LDA run on Ir2NiRhAl2 in P4mm, pressurized to 5 GPa finished: electronic density of states near the Fermi level (within about 0.4 eV) = 0.903 states/eV per atom
r2SCAN run on V3O in I-42m finished: electronic density of states near the Fermi level (within about 0.4 eV) = 0.727 states/eV per atom
PBEsol run on PtAuAg10 in Cm finished: electronic density of states near the Fermi level (within about 0.4 eV) = 0.293 states/eV per atom
PBEsol run on La2RhPdB2N2 in C222 (remark: doubtful: it relaxed to a cell whose proportions differ from the given one's by over 8%) finished: electronic density of states near the Fermi level (within about 0.4 eV) = 0.307 states/eV per atom, total energy with respect to the P-4m2-ordered phase = -4.518 meV atom⁻¹